Computed values

| Compound | Symmetry | System | Functional | Remark | Result |
|---|---|---|---|---|---|
| AlBi2Cl2Pd3 | I-4m2, tetragonal | 1 GPa | PBE+D3(BJ) | - | density of states within about 0.2 eV of the Fermi level 0.314 states/eV per atom |
| PtIrSi | F-43m | - | DFT (PBEsol) | - | density of states within about 0.2 eV of the Fermi level 0.688 states/eV per atom; mean Fermi velocity 3.641 10⁵ m/s |
| NbRu4TaTi2 | P4/mmm, tetragonal | - | DFT (PBE) | doubtful | density of states within about 0.2 eV of the Fermi level 0.873 states/eV per atom |
| ThRu2 | Fd-3m | - | DFT (PBEsol) | - | density of states within about 0.2 eV of the Fermi level 1.199 states/eV per atom; shear modulus (Hill average) 14.58 GPa; Young's modulus (Hill average) 42.66 GPa; elastic constant C11 202.2 GPa; elastic constant C12 186.4 GPa; elastic constant C44 22.03 GPa |
| AgIn4 | I4/mmm, tetragonal | - | r2SCAN meta-GGA | - | density of states within about 0.2 eV of the Fermi level 0.349 states/eV per atom |
| MoReTe4 | - | 2D form, ε = +2.4% along the shortest lattice translation, zero transverse strain | DFT (PBEsol) | - | density of states within about 0.2 eV of the Fermi level 0.383 states/eV per atom; energy relative to the unstrained cell 5.687 meV/atom; uniaxial stress, positive in tension 2.265 N/m |
| CrP2V | Imm2, orthorhombic | - | rVV10 | - | density of states within about 0.2 eV of the Fermi level 0.636 states/eV per atom; mean Fermi velocity 2.733 10⁵ m/s |
| C2NNbW2 | P3m1, trigonal | - | DFT (PBEsol) | - | density of states within about 0.2 eV of the Fermi level 0.211 states/eV per atom |
| InSi | I-4m2, tetragonal | - | DFT (PBE) | - | density of states within about 0.2 eV of the Fermi level 0.508 states/eV per atom; mean Fermi velocity 9.980 10⁵ m/s |
| CoMnO6Sr2 | P4/mmm, tetragonal | [110] axis strained uniaxially by -2% | DFT (PBEsol) | - | density of states within about 0.2 eV of the Fermi level 0.623 states/eV per atom; spin polarisation near the Fermi level 2.60 %; largest spin moment on one atom 2.179 μB; energy relative to the unstrained cell 2.863 meV/atom; uniaxial stress, positive in tension -4.142 GPa |
| TiNiGe2 | Pmn21 | -0.75% biaxial strain in the (001) plane | r2SCAN meta-GGA | - | density of states within about 0.2 eV of the Fermi level 0.440 states/eV per atom; energy relative to the unstrained cell 1.530 meV/atom; mean in-plane stress, positive in tension -1.873 GPa |
| AsGaMo | I4mm, tetragonal | - | DFT (PBEsol) | - | density of states within about 0.2 eV of the Fermi level 0.226 states/eV per atom; mean Fermi velocity 3.596 10⁵ m/s |